Computed values

## monoclinic Al3Sc3PNO6 (#8)
r2SCAN+D3(BJ)-ATM results
remark: doubtful: the cell and its end members may not have kept one structure
formation energy referenced to the C2/m phases of Sc3Al3N2O6 and Sc3Al3P2O6: 29.57 meV/atom